First-principles data

Within PBEsol ΔSCF on r2SCAN geometries, Zr on Ga's site in zinc-blende GaP (space group F-43m) (charge +1, atom: P with 3 Ga at 2.38 Å and 1 Zr at 2.51 Å, 2.5 Å from the defect) (remark: such values missed their lab check, which had only other elements; one k-point can split like atoms by about 0.3 eV) is found to have a P 2p BE shift vs. pristine crystal of 0.10 eV.